DFT results

C3Si (space group P-4m2) (under +1% of biaxial strain in the (001) plane) was studied in HSE06, where its calculated widest gap in the density of states around EF equals 2.428 eV and its calculated electronic gap between occupied and empty levels equals 2.428 eV. Within PBE, the (001) surface of Ba2CuO3 (space group Immm) (12.9 Å film) is found to have a workfunction of 1.3 eV. A (110)-oriented surface of cubic diamond (carbon) (7.5-Å-thick slab passivated with hydrogen) was studied in r²SCAN, where its distance between the slab's top and bottom atomic planes, not counting H equals 6.250 angstrom and its minimum pair distance r_min (H atoms omitted) equals 1.522 angstrom. monoclinic TiGeSi (space group C2/c, monoclinic) was studied in PBE, where its E_f equals -0.5 eV atom⁻¹. monoclinic ordered Al0.75In0.25N (space group C2/m, monoclinic) was studied in PBEsol, where its E_f equals -1.0 eV atom⁻¹. Within rSCAN, monoclinic ordered Sn0.125Ge0.625Si0.25 (space group Cm, monoclinic) is found to have a N(E) within ~0.4 eV of EF of 0.021 states/eV per atom. orthorhombic PdCuNiCo (space group Pmm2, orthorhombic) was studied in r²SCAN, where its net spin moment equals 0.7 Bohr magnetons per atom. A two-dimensional (2D) nanosheet of rhombohedral nickel(II) telluride (space group R-3m, rhombohedral) (2L) was studied in PBE+D3(BJ), where its workfunction equals 4.5 eV.